{"formula": "beta-Ga2O3", "sg": "C2/m", "case": "F on O's site next to a vacancy of Ga, charge +1, spin 3/2, on the Ga site with 4 O at a mean 1.84 Å and the O site with 3 Ga at a mean 1.91 Å, about Cs symmetry, nucleus: Ga with 6 O at 1.93 to 2.07 Å, 1.99 Å from the atom with the most spin, mean of 2 alike", "xc": "HSE06", "remark": "the ground state is unsure; the isotropic part lacks core polarization", "principal value of A(⁶⁹Ga) closest to zero [MHz]": -23.1, "⁶⁹Ga principal hyperfine coupling constant (second largest in magnitude) [MHz]": -23.3, "gallium-69 hyperfine parameter along the principal axis of strongest coupling [MHz]": -23.9}
{"formula": "wurtzite gallium nitride", "case": "chromium at the gallium position, charge 0, spin 3/2, about C1 symmetry, nucleus: Ga with 4 N at 1.94 to 1.95 Å, 3.21 Å from the atom with the most spin", "xc": "HSE06", "remark": "the isotropic part lacks core polarization", "principal value of A(⁶⁹Ga) closest to zero [MHz]": 28.0, "⁶⁹Ga principal hyperfine coupling constant (second largest in magnitude) [MHz]": 28.6, "gallium-69 hyperfine parameter along the principal axis of strongest coupling [MHz]": 32.7}
{"formula": "IGZO", "sg": "P2/m, #10", "case": "antimony at the gallium position, Ga and Zn ordered in rows, charge +1, spin 1/2, about Cs symmetry, nucleus: Ga with 4 O at 1.87 to 1.91 Å, 3.28 Å from the atom with the most spin", "xc": "HSE06", "remark": "this charge is never the stable one; the isotropic part lacks core polarization", "principal value of A(⁶⁹Ga) closest to zero [MHz]": 40.7, "⁶⁹Ga principal hyperfine coupling constant (second largest in magnitude) [MHz]": 41.0, "gallium-69 hyperfine parameter along the principal axis of strongest coupling [MHz]": 44.8}